DFT results

Sr2PbTiO6 in P4/mmm; MACE-MPA-0 (machine-learned potential); GH: 72.23 GPa; VRH-averaged elastic modulus E: 184.2 GPa; elastic stiffness coefficient c11: 235.1 GPa; elastic stiffness coefficient c12: 97.94 GPa; elastic stiffness coefficient c13: 78.80 GPa; elastic stiffness coefficient c33: 244.7 GPa
Au3Cu5Sn8 in Pm, +3% uniaxial strain along [001], other dimensions held; GGA-PBEsol; calculated energy gap: 0.00 eV